First-principles data

formula	case	theory	remark	ΔE_des of the etch product [eV]
fluorinated anatase TiO2(101), with 10.3 F per nm²	reaction TiCl3* + F* → Ti vacancy + TiFCl3(g) at a top Ti atom (originally bonded to 4 O and 2 F), 1.16 nm² cell	HSE06-D3(BJ)//r2SCAN+rVV10	not checked against measurements; a state may be metastable	2.31
LiF(100)	reaction LiCl* → Li vacancy + LiCl(g) at a top Li atom (originally bonded to 5 F), 1.18 nm² cell	rev-vdW-DF2//r2SCAN+rVV10	not checked against measurements	3.15